{"compound": "LiMn3O4", "space_group": "C2/m", "method": "DFT-r2SCAN", "net spin moment [μB/atom]": 0.62}
{"compound": "rock-salt MnO", "space_group": "Fm-3m", "method": "RPBE", "remark": "not the ground state", "net spin moment [μB/atom]": 2.45}
{"compound": "Fe3Co", "space_group": "Cmmm", "method": "revPBE", "net spin moment [μB/atom]": 2.19, "measured": "Fe3Co (phase not stated): saturation moment per atom 2.5 μB (approximate peak value of Fe-Co alloys near this composition)"}
{"compound": "Co2Pd", "space_group": "P-3m1", "system": "+1.5% isotropic strain within the (0001) plane", "method": "DFT-PBE", "net spin moment [μB/atom]": 1.25}
{"compound": "MnFe2Co", "space_group": "C2/m", "method": "DFT (LDA)", "net spin moment [μB/atom]": 2.16}
{"compound": "HfVO4", "space_group": "P-4m2", "method": "vdW-DF-cx", "net spin moment [μB/atom]": 0.17}
{"compound": "Ca2LaFeO6", "space_group": "R-3", "system": "-3.6% isotropic strain within the (0001) plane", "method": "DFT-PBE", "net spin moment [μB/atom]": 0.30}
{"compound": "V2RuFe", "space_group": "P4/mmm", "method": "DFT-PBE", "net spin moment [μB/atom]": 0.31}
{"compound": "MoTa2VO8", "space_group": "Cm", "method": "DFT-r2SCAN", "net spin moment [μB/atom]": 0.25}
{"compound": "VSnS4", "space_group": "P3m1", "system": "spins alternating (0001) planes", "method": "DFT (LDA)", "net spin moment [μB/atom]": 0.00}
{"compound": "ScMn2Sb2", "space_group": "P-3m1", "system": "+1.2% isotropic strain within the (0001) plane", "method": "AM05", "net spin moment [μB/atom]": 0.00}
{"compound": "V2Mn9FeO16", "space_group": "C2/m", "method": "PBE+U", "net spin moment [μB/atom]": 0.39}
{"compound": "FeCo6Pt7", "space_group": "P4/mmm", "system": "pressure: 10 GPa", "method": "WC", "net spin moment [μB/atom]": 1.19}
{"compound": "CeAuSn", "space_group": "P63mc", "method": "PBE+D3", "net spin moment [μB/atom]": 0.32}
{"compound": "RuNbO4", "space_group": "Cmmm", "system": "pressure: 5 GPa", "method": "DFT-PBE", "net spin moment [μB/atom]": 0.10}
{"compound": "Lu2VCrO6", "space_group": "P4/mmm", "method": "DFT-PBEsol", "net spin moment [μB/atom]": 0.42}
{"compound": "FeRhPd2", "space_group": "Fm-3m", "system": "same cell size and shape as FeCoPd2", "method": "BLYP", "net spin moment [μB/atom]": 0.93}
{"compound": "Nb2Co12P7", "space_group": "P-6", "method": "DFT-PBE", "net spin moment [μB/atom]": 0.35}
{"compound": "ScGd", "space_group": "Pm-3m", "method": "DFT (LDA)", "remark": "not the ground state", "net spin moment [μB/atom]": 3.55}
{"compound": "B2 TiCo", "space_group": "Pm-3m", "method": "DFT-PBE", "net spin moment [μB/atom]": 0.43}
{"compound": "LiMn2BiO4", "space_group": "P4/nmm", "method": "DFT-r2SCAN", "net spin moment [μB/atom]": 0.00}
{"compound": "Li14Co2O9", "space_group": "P-3", "method": "PBE+U", "net spin moment [μB/atom]": 0.24}
{"compound": "Fe3NiB4", "space_group": "Cm", "method": "DFT-PBE", "net spin moment [μB/atom]": 0.21}
{"compound": "TaV3O8", "space_group": "Cmmm", "system": "under biaxial strain of +1.6% in the (100) plane, other dimensions fixed", "method": "DFT-PBEsol", "net spin moment [μB/atom]": 0.33}
{"compound": "Fe6Co5Ni", "space_group": "Cmmm", "system": "+1% biaxial strain in the (001) plane, other dimensions held", "method": "DFT-r2SCAN", "net spin moment [μB/atom]": 2.36}
{"compound": "Ni2Zn2Ta2O9", "space_group": "P-3c1", "method": "PBE+U", "net spin moment [μB/atom]": 0.00}
{"compound": "bcc Co", "method": "WC", "net spin moment [μB/atom]": 1.72, "measured": "saturation moment per atom 1.41 μB (bcc)"}
{"compound": "Sb2Ti2V2O11", "space_group": "C2/m", "method": "PBE+U", "net spin moment [μB/atom]": 0.12}
{"compound": "VAg4Cd", "space_group": "Cmc21", "method": "DFT-PBE", "net spin moment [μB/atom]": 0.00}
{"compound": "hexagonal FeGe", "space_group": "P6/mmm", "system": "spins alternating (0001) planes", "method": "WC", "net spin moment [μB/atom]": 0.00, "measured": "FeGe (B20, P213): saturation moment per atom 0.5 μB (bulk, field-saturated helimagnet)"}
{"compound": "MnNiCl4", "space_group": "Cmmm", "method": "PBEsol+U", "net spin moment [μB/atom]": 0.50}
{"compound": "RuCu2Co2", "space_group": "I4/mmm", "system": "same cell size and shape as RuRh2Co2", "method": "r2SCAN+rVV10", "net spin moment [μB/atom]": 0.76}